Simulation summary

* bare Ir(111), reaction Cu(acac)2 → Cu(acac)* + acac* (dissociative adsorption), 1.02 nm² cell: r2SCAN+rVV10 (remark: not checked against measurements; a bond of the adsorbed molecule has already changed) binding energy before reaction (negative if bound) -3.15 eV
* F_O in amorphous In-Zn oxide (In:Zn = 1:1), O site originally coordinated by Zn (1.96 Å) and two In (2.02 and 2.14 Å): r2SCAN meta-GGA (remark: a learned potential made the glass; not checked against measurements; one site in one model) Fermi level, counted upwards from the conduction band minimum, at which the ion takes two electrons and parts into a neutral O vacancy and a distant ion (charge +1) 0.85 eV
* amorphous Ga-Zn oxide (Ga:Zn = 1:1), O atom (neighbours Ga at 1.82 Å (which has 4 O), Ga at 1.83 Å (4 O), Zn at 1.96 Å (4 O)), defect-free, quenched sample 3, 1 eV broadening, energy scale calibrated to ZnO's measured peak: r2SCAN with half a core hole (remark: such values missed their lab check; a learned potential made the glass) leading-edge position of the O K-edge XAS at σ<sub>abs</sub> = 0.25 Mb 532.99 eV, normalized first moment of the O K-edge XAS spectrum over 528–548 eV 539.20 eV, energy of the 1st of 2 peaks in the oxygen K-edge X-ray absorption spectrum 536.5 eV, energy of the 2nd of 2 peaks in the O K-edge XANES 538.4 eV
* H interstitial in an amorphous In-Sn mixed oxide (In:Sn = 9:1 by moles of metal): DD-PBE0 + transition-state theory with r2SCAN prefactors (remark: a learned potential made the glass; the activation energy is too high, to judge by measurements on In-Ga-Zn oxides) standard deviation over samples of the activation energy of the defect's diffusivity at charge +1, 100 to 400 °C 0.17 eV
* Ti at the Sc site of the Σ11 (113) symmetric tilt grain boundary about [1-10] in L1₂ Al<sub>3</sub>Sc, areal solute density 1.81 atoms/nm²: PBEsol + Landauer transport (remark: the same calculation in r2SCAN missed its lab check on pure metals' clean boundaries; may not be converged) solute contribution to the specific grain boundary resistance -0.030 fΩ m², RA product 1.68 fΩ m², mean reflection coefficient for electrons 49.1 %, Landauer G/A 0.2926 ×10¹⁵ S/m²
* clean Pt(111) surface, C atom (in C4O4W; bonded to O and W; one of 4 alike) of the adsorbed product of the step W(CO)5* → W(CO)4* + CO* (earlier: W(CO)6 dissociates at its bond to CO), adsorption density 0.94 nm⁻²: PBEsol ΔSCF on r2SCAN+rVV10 geometries (remark: its lab check passed, but had no case like this; the program warned about the relaxation's electronic state; the product may have lower forms) C 1s binding energy (referenced to the Fermi level, calibrated to one measured line) 285.38 eV
* wurtzite aluminium nitride (P6<sub>3</sub>mc), V<sub>N</sub>–Si<sub>Al</sub>, charge -1, spin 1/2, about Cs symmetry, nucleus: Si with 3 N at 1.83 to 1.87 Å, part of the defect, 2.78 Å from the atom with the most spin: HSE06 hybrid DFT net unpaired spin inside the atomic Voronoi polyhedron 0.077 electrons, s-projected spin magnetization within the atom's PAW sphere -0.002 electrons, p-orbital spin population in the atom's PAW sphere 0.007 electrons, atomic d spin population ρ<sub>d</sub> (PAW sphere) 0.008 electrons
* interstitial O near the interface of SiO2 on Si0.5Ge0.5(001) strained to Si, 0.9 Å into the Si0.5Ge0.5 from interface 2, bonded to 1 Ge + 1 Si at charge 0, bonded to 2 Si at charge -2: HSE06 hybrid DFT (remark: one site in one model; its rebonding leaves an atom further out short of a bond; its depth differs with its charge; this method missed its lab check) isotropic 73Ge hyperfine splitting constant of the atom bearing the most spin density, in the -1 charge state -100.3 MHz
* Br-Ge(111) surface with each top Ge atom singly terminated, etch step (*Ge)2GeBr2 + HBr(g) → (*Ge)GeBr3 + *GeH (HBr breaking the Ge-Ge back bond; once the site has reacted with 1 HBr), 1.25 nm² surface cell: r2SCAN+rVV10 (remark: includes the strain of a crowded layer; its k-points omit Γ, so the gap may be too wide) highest occupied level of the slab relative to the vacuum level before reaction -5.82 eV, vacuum-referenced lowest unoccupied eigenvalue of the slab prior to the step -4.51 eV
* crystalline CoCl<sub>2</sub> (R-3m), etch reaction CoCl2(s) + N2H4(g) → CoCl2(N2H4)(g): rev-vdW-DF2//r2SCAN+rVV10 (remark: only r2SCAN+rVV10 has a lab check's verdict) overall reaction energy per atom removed 0.68 eV
* NbAl<sub>3</sub> (niobium trialuminide) (I4/mmm), vacancy-mediated vanadium diffusion, replacing aluminum, with an aluminum-site vacancy as its partner: r2SCAN meta-GGA net Bader charge of the V atom in the transition state 0.46 e, magnetic moment of V at the transition state 1.21 μ_B, saddle-point relaxation volume -0.9 Å³, minimum V-Al distance at the transition state 2.69 angstrom, minimum V-Nb distance at the transition state 2.76 angstrom
* monoclinic zirconium(IV) oxide, H<sub>i</sub>–Y<sub>Zr</sub>, charge -1, spin 1/2, about C1 symmetry, nucleus: Zr with 7 O at 2.03 to 2.29 Å, 3.32 Å from the atom with the most spin: DD-PBE0 on HSE06 geometries (remark: hardly checked against measurements for such a metal; this charge is never the stable one; much of the isotropic part may be the PAW potential's error; the isotropic part is numerically unsure by about 3 MHz; the orbital term is left out, and may be large; the isotropic part lacks core polarization) a<sub>iso</sub>(⁹¹Zr) 9.78 MHz
* Cu diffusion along the Σ11 [1-10] symmetric tilt boundary with a (113) boundary plane in fcc Al: GGA-PBEsol (remark: the same calculation in r2SCAN missed its lab check) segregation energy, E<sub>seg</sub>, with respect to the most stable bulk site in Al (negative for attraction) -0.06 eV
* HBr/Si(100) at a coverage of 6.8 HBr per nm², starting from the clean p(2×2) buckled-dimer surface, 1.18 nm² surface cell: r2SCAN+rVV10 (remark: a rebuilt layer, which a real surface needn't reach) ⟨q<sub>Bader</sub>⟩ after modification, surface Si coordinated by 1 added H 0.74 e, mean d(Si–Si) of intact back bonds, post-modification, surface Si with 1 added H 2.357 angstrom
* the gas-phase ligand exchange Co(CH2CHCH2)(CO)3 + SiCl4 → CoCl(CO)3 + SiCl3CH2CHCH2: ωB97M-V//ωB97X-D3(BJ) κ(Eckart, 100 °C) at the highest triplet-path TS 1, κ(Eckart, 200 °C) at the highest triplet-path TS 1, κ(Eckart, 300 °C) at the highest triplet-path TS 1, κ(Eckart, 400 °C) at the highest triplet-path TS 1
* IrO<sub>2</sub> (iridium(IV) oxide) (P4<sub>2</sub>/mnm), rutile-type structure, shear on (010) along [001], other stresses relaxed: r2SCAN meta-GGA (remark: run without spin, though a magnetic state lies lower at the highest stress) shear component of the Cauchy stress at an imposed shear strain of 42% 39.6 GPa
* the second transition state in the aqueous cleavage of the Si-C bond of Si(OH)3-CH2SiH3 (a cluster model of SiC or SiCO) by water, 6 further explicit waters, in pure water, associative path; at this point: Si-C breaks and 2 H transfers: B3LYP-D4/C-PCM Si-C bond distance (bond to the leaving group) 2.826 angstrom, imaginary frequency magnitude 260 cm-1
* amorphous ternary oxide containing gallium and zinc in a mole ratio of 1 to 2, random O atom, non-defective: LAK with a full core hole on r2SCAN geometries (remark: such values missed their lab check; a learned potential made the glass) site-to-site scatter of the normalized first moment of the O K-edge absorption spectrum (1σ, 56 sites) 0.19 eV, center of gravity of the O K-edge absorption between 528 and 548 eV, averaged over the 12 sites with 2 Ga and 1 Zn nearest neighbors (1 eV broadening, calibrated against the experimental ZnO peak) 538.69 eV, center of gravity of the O K-edge absorption between 528 and 548 eV, averaged over the 5 sites with 2 Ga and 2 Zn nearest neighbors (1 eV broadening, calibrated against the experimental ZnO peak) 538.66 eV, center of gravity of the O K-edge absorption between 528 and 548 eV, averaged over the 11 sites with 1 Ga and 2 Zn nearest neighbors (1 eV broadening, calibrated against the experimental ZnO peak) 538.59 eV, center of gravity of the O K-edge absorption between 528 and 548 eV, averaged over the 18 sites with 1 Ga and 3 Zn nearest neighbors (1 eV broadening, calibrated against the experimental ZnO peak) 538.61 eV, O K-edge XAS centroid (528–548 eV, 1 eV broadening, calibrated to the measured ZnO peak, averaged over the 6 O sites bonded to 4 Zn) 538.54 eV
* MFM capacitor at V = 0 (film: Pca21 Hf<sub>0.5</sub>Zr<sub>0.5</sub>O<sub>2</sub> (001), both electrodes: TaN (111) with Ta termination), 8 cation planes thick, ordered alloy, rock-salt TaN strained to fit the film, abrupt single-domain model, polarization counted from cubic fluorite, with 1/2 O added and 1/2 H added for each outermost cation at its top interface, polarized toward the top interface: PBEsol on r2SCAN+rVV10 geometries (remark: the same calculation in HSE06 missed its lab check; an electrode reconstructed) conduction-band offset from the electrode Fermi level (P away from the interface) 0.81 eV, electron injection barrier at the electrode to which the polarization points 1.11 eV, E<sub>F</sub> − E<sub>V</sub> at the interface that the polarisation points away from 3.23 eV, p-type Schottky barrier with polarisation pointing towards the interface 2.93 eV
* the reaction Si3H8* → SiH3SiH2SiH2* + H* on Si-terminated Mo3Si(110) precovered with 14.8 F per nm², 1.35 nm² cell: optB88-vdW//rev-vdW-DF2 (remark: the same calculation in rev-vdW-DF2 missed its lab check on clean surfaces' barriers; the layer has a lower arrangement that the search missed; the surface itself rearranges; counts from the reactant's rearranged layer; the top may be too high, as its layer is in a higher form than the reactant's; may include a further rebuilding of the surface; any barrier to entering the layer is left out) transition-state energy referenced to the vapor-phase reactant 0.17 eV
* sapphire (aluminum(III) oxide), Be<sub>Al</sub>, charge +2, spin 3/2, about C3 symmetry, nucleus: O with 1 Be at 1.58 Å and 3 Al at 1.88 to 2.05 Å, 2.76 Å from the atom with the most spin, mean of 3 alike: HSE06 hybrid DFT oxygen-17 hyperfine interaction tensor eigenvalue closest to zero 0.02 MHz, ¹⁷O HFC principal value A<sub>ii</sub> (second largest in magnitude) 0.85 MHz, ¹⁷O principal hyperfine coupling constant (largest in magnitude) -5.32 MHz, core spin-polarisation contribution to A<sub>iso</sub>(¹⁷O) 1.76 MHz
* ZrB<sub>2</sub> (zirconium boride) (P6/mmm), Nb<sub>Zr</sub>, rich limits from the elemental reference phases or the onset of spontaneous vacancy formation, neglecting secondary compound phases: optB86b-vdW on r2SCAN geometries (remark: not checked against measurements; may not be converged with the cell's size) dissolution energy of Nb from bulk Nb (Zr-rich) 0.89 eV, dissolution energy of Nb from bulk Nb (B-rich) -2.27 eV
* α-cristobalite SiO2(101) with 4.9 single silanols per nm², reaction Zn-O-H* + LaCp3 → Zn-O-La(C5H5)2* + CpH (next cycle's ligand exchange; following O-H* + ZnMe2 → O-ZnMe* + CH4 and then O-ZnMe* + H2O → O-Zn(OH)* + CH4; the grafted Zn is bonded to one O and one OH of the surface), 1.63 nm² cell: HSE06-D3(BJ)//r2SCAN+rVV10 with a ωB97M-V cluster correction (remark: not checked against measurements; other bonds change too) net energy change from isolated reactants to isolated products -1.18 eV, pre-desorption reaction energy E<sub>rxn</sub> (vs. separated reactants) -1.94 eV, energy of desorption of the volatile reaction product 0.76 eV
* amorphous In-Zn oxide (In:Zn = 5:1), H atom (of a hydroxyl; nearest O at 1.009 and 1.62 Å; its O has Zn at 1.96 Å (which has 4 O), In at 2.21 Å (6 O), In at 2.39 Å (6 O)) at interstitial H (charge +1; as a hydroxyl; nearest metals Zn at 2.4 Å, In at 2.6 Å, In at 2.7 Å, In at 2.8 Å and Zn at 2.8 Å): r2SCAN meta-GGA (remark: such values missed their lab check, which had only other elements; a learned potential made the glass) quadrupolar coupling C_Q(²H) 0.171 MHz, asymmetry η<sub>Q</sub> of the quadrupole coupling tensor 0.02